| formula | symmetry | system | functional | wavenumber of the lowest-lying optical phonon at the Brillouin zone centre (negative if imaginary) [cm-1] |
|---|---|---|---|---|
| Ta$_{4}$NbMoC$_{2}$N$_{4}$ | P3m1 | - | MACE-MPA-0 (machine-learned potential) | 39.91 |
| PNbSe$_{4}$ | Cmmm | - | PET-MAD-S 1.6 (machine-learned potential) | -123.9 |
| ZnSiN2 | R3m | -2.4% biaxial strain in the (0001) plane, other dimensions held | PET-MAD-S 1.6 (machine-learned potential) | 176.8 |
| L12 lanthanum tristannide | - | uniaxial strain ∥ [001]: +2.25%, transverse dimensions constant | PET-MAD-S 1.6 (machine-learned potential) | 33.61 |